Formula; Symmetry; Theory; Remark; E_form [eV per atom]
AlScF6; R-3, rhombohedral; WC; doubtful: it includes the strain energy of another functional's geometry; -3.77
Ti3Te; P63/mmc; DFT-HSE06; doubtful: it includes the strain energy of another functional's geometry; -0.30